With r²SCAN, we obtain for ScMoB2 (Amm2) an elastic constant (C44) of 186 GPa, an elastic constant (C55) of 182 GPa and an elastic constant (C66) of 216 GPa.
Calculations on CsRe(H3PO4)(HPO4)2 (P-1) with r²SCAN yield an elastic constant (C45) of 0.3 GPa, an elastic constant (C46) of -2.8 GPa and an elastic constant (C56) of 2.0 GPa.
With r²SCAN+rVV10, we obtain for ordered Ga0.5Al0.5Sb (P-4m2, no. 115) an elastic constant (C11) of 107 GPa, an elastic constant (C12) of 21.8 GPa, an elastic constant (C13) of 41.1 GPa, an elastic constant (C33) of 87.8 GPa, an elastic constant (C44) of 42.3 GPa and an elastic constant (C66) of 23.4 GPa.
Calculations on magnesium scandium hafnium nitride (MgSc2Hf3N6) (C2/m, no. 12) with r²SCAN yield an elastic constant (C11) of 452 GPa, an elastic constant (C12) of 111 GPa, an elastic constant (C13) of 121 GPa, an elastic constant (C22) of 485 GPa, an elastic constant (C23) of 107 GPa and an elastic constant (C33) of 454 GPa.
With r²SCAN, we obtain for cadmium vanadium oxide (Cd2V2O7) (P-1, no. 2) an elastic constant (C44) of 28.4 GPa, an elastic constant (C55) of 46.8 GPa, an elastic constant (C66) of 41.2 GPa, an elastic constant (C14) of 4.5 GPa, an elastic constant (C15) of -11.6 GPa and an elastic constant (C16) of -19.8 GPa.
Calculations on BaLa5S8 (I-4) with r²SCAN yield an elastic constant (C11) of 119 GPa, an elastic constant (C12) of 46.5 GPa, an elastic constant (C13) of 43.8 GPa, an elastic constant (C33) of 122 GPa, an elastic constant (C44) of 29.7 GPa and an elastic constant (C66) of 22.0 GPa.
With r²SCAN, we obtain for hafnium niobium silicide (HfNbSi2) (Pmc21, no. 26) an elastic constant (C11) of 270 GPa, an elastic constant (C12) of 111 GPa, an elastic constant (C13) of 135 GPa, an elastic constant (C22) of 360 GPa, an elastic constant (C23) of 104 GPa and an elastic constant (C33) of 268 GPa.
Calculations on cobaltomenite (CoSeO3·2H2O) with r²SCAN+U yield an elastic constant (C46) of -4.6 GPa.